DFT results

One Cl2 molecule in amorphous SiO2 was studied in rev-vdW-DF2 on r²SCAN+rVV10 geometries (remark: not checked against measurements; a learned potential made the glass), where its barrier to permeation (highest point of the easiest path through the glass, relative to the free gas, median over 5 cells) equals 1.37 eV and its barrier to diffusion (highest point of the easiest path through the glass, relative to the lowest site, median over 5 cells) equals 1.85 eV.